First-principles data

crystal; space group; functional; remark; result
Fm-3m TiN(100) on Pnma BaCu2Se2(100); -; r2SCAN+rVV10; -; "shortest distance across 1.86 Å; interface dipole -1.45 eV"
hexagonal YCu5(10-10)/bcc Cr(100); -; r2SCAN+rVV10; -; "work of separation 2.79 J/m²; shortest distance across 2.40 Å; contact potential 0.542 eV"
C2/c LiTa3O8(110) on F-43m InP(110); -; r2SCAN+rVV10 with HSE06 band edges; -; "valence offset (film less substrate) -3.31 eV; conduction offset (film less substrate) 0.212 eV"
P4/nmm TaMoN(001) on Pnma SnSe(100); -; r2SCAN+rVV10; -; "shortest distance across 2.83 Å; interface dipole -0.746 eV"
ScZr; P-6m2; r2SCAN; -; calculated band gap 0.00 eV
cubic K2SiF6(111) on a hexagonal perovskite Ba5Nb4O15(0001) substrate; -; r2SCAN+rVV10 with HSE06 band edges; -; "valence offset (film less substrate) -2.93 eV; conduction offset (film less substrate) 3.17 eV"
orthorhombic SiS2(010) on an orthorhombic SrBi2Ta2O9(100) substrate; -; r2SCAN+rVV10 with HSE06 band edges; -; "valence offset (film less substrate) 0.968 eV; conduction offset (film less substrate) 1.11 eV"
cubic GaAs(110) on an orthorhombic perovskite YScO3(100) substrate, coincidence cell 2; -; r2SCAN+rVV10 with HSE06 band edges; -; "valence offset (film less substrate) 3.25 eV; conduction offset (film less substrate) -1.75 eV"
β-Al0.75Ga1.25O3/β-Al0.75In0.25GaO3 on β-Al0.75Ga1.25O3(001); -; a dielectric-dependent hybrid + SOC; -; "electron barrier from the first layer into the second -0.282 eV; calculated first layer's gap 5.94 eV; calculated second layer's gap 5.61 eV"
cubic TiRu(110)/cubic Bi2Sn2O7(110); -; r2SCAN+rVV10; this method failed a lab check: work of separation; work of separation 2.95 J/m²
Cmcm CaAg(010) on Pnma SrCO3(001); -; r2SCAN+rVV10 with HSE06 band edges; this method failed a lab check: a barrier's change between two metals on one substrate; "electron barrier 0.811 eV; hole barrier 5.59 eV"
P6/mmm VB2(10-11) on Pnma NiSi(001), fit 2; -; r2SCAN+rVV10; -; "work of separation 2.93 J/m²; shortest distance across 2.00 Å; contact potential 0.0947 eV"